DFT (r2SCAN) run on Pt3Au6ZnHg2 (Cmm2), +2% biaxial strain in the (100) plane, other dimensions held (remark: without LO-TO splitting) finished: ω_max(Γ) = 174 cm⁻¹
DFT (LDA) run on ordered BeCl1.5I0.5 (Cm) (remark: doubtful) finished: orientationally averaged effective hole mass (harmonic average) = 3.482 mₑ
SevenNet-l3i5 (machine-learned potential) run on NiVF6 (R-3), on the lattice of NiWF6 finished: lowest zone-center optical phonon frequency (negative if imaginary) = 54.09 cm⁻¹
hybrid DFT (HSE06) run on GeSi4C (Imm2) (remark: doubtful) finished: calculated E_g = 0.27 eV
DFT (LDA) run on LiAlGe (F-43m) finished: heat of formation = -0.35 eV atom⁻¹
PET-OMat-S (machine-learned potential) run on EuIr3B2 (P6/mmm) finished: compression modulus = 226 GPa
DFT-PBEsol run on TiPd7 (Fm-3m) (remark: without LO-TO splitting) finished: ω_max(Γ) = 243 cm⁻¹
hybrid DFT (HSE06) run on HfWSi2C4 (P3m1) finished: calculated E_g = 0.00 eV
DFT (r2SCAN) run on Sc4Ga3Si5 (Cm) finished: electronic density of states near the Fermi level (within about 0.4 eV) = 0.455 states/eV per atom, highest Γ-point phonon frequency of the simulation cell = 344.9 cm⁻¹
PET-OMAD-S (machine-learned potential) run on La2Zn2PSbO2 (P4mm), -1.5% uniaxial strain along [100] finished: lowest zone-center optical phonon frequency (negative if imaginary) = 50.63 cm⁻¹
DFT-PBEsol run on ilmenite-type MgGeO3 (R-3), -3% uniaxial strain along [0001], other dimensions held finished: energy difference ΔE with respect to the unstrained lattice = 8.242 meV atom⁻¹, uniaxial stress (+ tensile, − compressive) = -9.166 GPa
DFT-PBEsol run on TaTe4 (P4/mcc), +2.25% shear strain between [110] and [001] finished: energy difference ΔE with respect to the unstrained lattice = 0.423 meV atom⁻¹, shearing stress (τ) = 0.230 GPa
Stillinger-Weber (force field) run on ordered CdS0.5Se0.5 (P3m1) finished: volume = 26.2 Å³/atom
SevenNet-0 (machine-learned potential) run on Ba3P2Se8 (R-3m) finished: second-order elastic constant C11 = 22.12 GPa, second-order elastic constant C12 = 38.77 GPa, second-order elastic constant C13 = 10.10 GPa, second-order elastic constant C33 = 27.87 GPa, second-order elastic constant C44 = 3.66 GPa
HISS run on La2Pd3 (Immm) finished: calculated E_g = 0.00 eV
DFT-PBEsol run on ordered Sc0.25In0.25Al0.5N (P-4m2) (remark: without LO-TO splitting) finished: ω_max(Γ) = 736 cm⁻¹
DD-r2SCANH run on Cu2SiSe3 (Cmc21) finished: calculated minimum vertical band gap = 1.671 eV
PET-OMat-S (machine-learned potential) run on ordered Ga0.6In0.4As0.8Sb0.2 (Imm2) (remark: without LO-TO splitting) finished: ω_max(Γ) = 240 cm⁻¹
DFT (r2SCAN) run on Ba2ZrNbO6 (Fm-3m) finished: heat of formation = -3.39 eV atom⁻¹
PET-MAD-S 1.6 (machine-learned potential) run on ordered HgSe0.25Te0.75 (P-4m2) finished: volume = 34.1 Å³/atom
r2SCAN+D3(BJ) run on InHOSe (P21/m) (remark: doubtful: it includes the strain energy of another functional's geometry) finished: heat of formation = -1.09 eV atom⁻¹
PET-OMat-S (machine-learned potential) run on MgTiPt2 (P4/mmm) finished: lowest zone-center optical phonon frequency (negative if imaginary) = 74.61 cm⁻¹
DFT (r2SCAN) run on Mn3CuN (P-4m2) finished: volume = 12.1 Å³/atom
MACE-MPA-0 (machine-learned potential) run on Cd2Mg3ZnO6 (P1) finished: compression modulus = 98 GPa
rev-vdW-DF2 run on In4Sn (C2/m) finished: volume = 26.9 Å³/atom
PBEsol+D3(BJ) run on ordered Ga0.5Al0.5N (P4/mmm), -1% biaxial strain in the (100) plane finished: energy difference ΔE with respect to the unstrained lattice = 3.632 meV atom⁻¹, average in-plane stress (σ_xx + σ_yy)/2 (tensile > 0) = -6.589 GPa
hybrid DFT (HSE06) run on CsAgF5 (C2/m) finished: electronic density of states near the Fermi level (within about 0.2 eV) = 0.045 states/eV per atom
rVV10 run on BiSAt (P21/m), +4.5% uniaxial strain along [100] finished: volume = 37.4 Å³/atom
EV93 run on K2Se (Fdd2) finished: calculated minimum vertical band gap = 2.668 eV
DFT-PBEsol run on ordered Mg0.4Zn0.6S0.6Se0.4 (R3m) (remark: doubtful) finished: κ_L along the c axis at room temperature = 5.157 W/m-K
DFT-PBEsol run on VMo (Cmmm) finished: volume = 14.1 Å³/atom
AM05 run on rock-salt CdS (Fm-3m), +2% biaxial strain in the (111) plane (remark: doubtful: the gap is so narrow that the bands may be crossed or inverted) finished: calculated E_g = 0.10 eV; vs expt.: unstrained CdS (P63mc): band gap 2.4 eV (bulk)